r²SCAN+U shifted to the HSE06 gap gives GdFeO4 (I41/amd) a calculated onset above band gap of 0.40 eV, an onset of direct absorption at 10 per μm of 2.04 eV, a direct absorption at 589 nm of 19 per μm and an efficiency of an ideal solar cell 0.5 μm thick by direct absorption of 17.4 %.

r²SCAN shifted to the HSE06 gap predicts that tetragonal magnesium cobalt hydride has a calculated onset above band gap of 1.27 eV, an onset of direct absorption at 10 per μm of 2.67 eV, a direct absorption at 589 nm of 0.00 per μm and an efficiency of an ideal solar cell 0.5 μm thick by direct absorption of 4.6 %.

r²SCAN+rVV10 shifted to the HSE06 gap predicts that BaAs2Te2Se6 (P-1) has a calculated onset above band gap of 0.30 eV, an onset of direct absorption at 10 per μm of 1.69 eV, a direct absorption at 589 nm of 25 per μm and an efficiency of an ideal solar cell 0.5 μm thick by direct absorption of 24.5 %.

r²SCAN+rVV10 shifted to the HSE06 gap predicts that LaSnTe₃ (lanthanum tin telluride) (C2/m) has a calculated onset above band gap of 0.74 eV, an onset of direct absorption at 10 per μm of 1.83 eV, a direct absorption at 589 nm of 27 per μm and an efficiency of an ideal solar cell 0.5 μm thick by direct absorption of 6.0 %.

r²SCAN shifted to the HSE06 gap + SOC predicts that SrMgBiF (strontium magnesium bismuth fluoride) (P4/nmm) has a calculated onset above band gap of 0.73 eV, an onset of direct absorption at 10 per μm of 2.47 eV, a direct absorption at 589 nm of 4.2 per μm and an efficiency of an ideal solar cell 0.5 μm thick by direct absorption of 13.6 %.

r²SCAN+rVV10 shifted to the HSE06 gap gives Li₄Sm₃TbTe₈ (lithium samarium terbium telluride) (R3̄m) (remark: 4f levels left out) a calculated onset above band gap of 1.25 eV, an onset of direct absorption at 10 per μm of 2.69 eV, a direct absorption at 589 nm of 0.034 per μm and an efficiency of an ideal solar cell 0.5 μm thick by direct absorption of 5.4 %.

r²SCAN shifted to the HSE06 gap predicts that Mg2GeSe4 (Pnma) has a calculated onset above band gap of 0.41 eV, an onset of direct absorption at 10 per μm of 3.26 eV, a direct absorption at 589 nm of 0.00 per μm and an efficiency of an ideal solar cell 0.5 μm thick by direct absorption of 5.8 %.

r²SCAN+rVV10 shifted to the HSE06 gap gives BaAg₂PuCl₈ (barium silver plutonium chloride) (P1̄) a calculated onset above band gap of 0.01 eV, an onset of direct absorption at 10 per μm of 4.98 eV, a direct absorption at 589 nm of 2.2 per μm and an efficiency of an ideal solar cell 0.5 μm thick by direct absorption of 30.9 %.

r²SCAN shifted to the HSE06 gap predicts that Ag₂SiAs₂ (I4̄2d) has a calculated onset above band gap of 0.60 eV, an onset of direct absorption at 10 per μm of 2.24 eV, a direct absorption at 589 nm of 7.2 per μm and an efficiency of an ideal solar cell 0.5 μm thick by direct absorption of 12.4 %.

r²SCAN+U+rVV10 shifted to the HSE06 gap gives Cs₃MnCl₆ (cesium manganese chloride) (I4/mmm) a calculated onset above band gap of 0.56 eV, an onset of direct absorption at 10 per μm of 3.23 eV, a direct absorption at 589 nm of 0.00 per μm and an efficiency of an ideal solar cell 0.5 μm thick by direct absorption of 4.9 %.

r²SCAN+rVV10 shifted to the HSE06 gap predicts that PdSnS₃ (palladium tin sulfide) (C2/m) has a calculated onset above band gap of 0.46 eV, an onset of direct absorption at 10 per μm of 2.85 eV, a direct absorption at 589 nm of 0.00 per μm and an efficiency of an ideal solar cell 0.5 μm thick by direct absorption of 10.8 %.

r²SCAN+U+rVV10 shifted to the HSE06 gap gives RbTl₂TiBr₆ (rubidium thallium titanium bromide) (P1̄) a calculated onset above band gap of 1.16 eV, an onset of direct absorption at 10 per μm of 3.81 eV, a direct absorption at 589 nm of 0.00 per μm and an efficiency of an ideal solar cell 0.5 μm thick by direct absorption of 2.5 %.